hexagonal Ti6CSb2 [P-62m] / GGA-PBEsol / calculated energy band gap 0.00 eV